formula, symmetry, case, functional, remark, result
Ni3Sn4, R-3m, "(0001) slab, film thickness 8.7 Å", optB86b-vdW, -, density of states within about 0.2 eV of the Fermi energy 0.613 states/eV per atom
MnPd2Sn, Fm-3m, "(110) surface, 6.7 Å film", r²SCAN, -, density of states within about 0.2 eV of the Fermi energy 0.379 states/eV per atom; maximum site-projected spin moment 4.482 Bohr magnetons
Sc5BiTe4, Immm, "(010) surface, 11.7 Å film", r²SCAN, -, density of states within about 0.2 eV of the Fermi energy 0.666 states/eV per atom
CaGaRhY, Amm2, -, HSE, -, density of states within about 0.2 eV of the Fermi energy 0.553 states/eV per atom; ⟨v_F⟩ 4.638 10⁵ m/s
C2Hf2N3Zr3, I4/mmm, "(110) slab, film thickness 9.2 Å", HSE12s, -, density of states within about 0.2 eV of the Fermi energy 0.167 states/eV per atom
Ag3Zr2, I4/mmm, "(110) slab, film thickness 7.1 Å", r2SCAN+SOC, -, density of states within about 0.2 eV of the Fermi energy 0.894 states/eV per atom
CrZnZr2, P4/mmm, -, r2SCAN+rVV10, -, density of states within about 0.2 eV of the Fermi energy 1.048 states/eV per atom; ⟨v_F⟩ 2.996 10⁵ m/s
In3ScZr2, Cmmm, "(010) slab, film thickness 13.3 Å", optB88-vdW, -, density of states within about 0.2 eV of the Fermi energy 1.112 states/eV per atom
TaWCN, P-6m2, "(11-20) surface, 4.4 Å film", optB88-vdW, -, density of states within about 0.2 eV of the Fermi energy 0.773 states/eV per atom
FePdP, P4/nmm, -, rev-vdW-DF2, -, density of states within about 0.2 eV of the Fermi energy 0.925 states/eV per atom
Ag2AuSn, I-4m2, "(100) slab, film thickness 4.3 Å", r²SCAN, doubtful, density of states within about 0.2 eV of the Fermi energy 0.312 states/eV per atom
NiYZn3, P21/m, -, r²SCAN, -, density of states within about 0.2 eV of the Fermi energy 0.596 states/eV per atom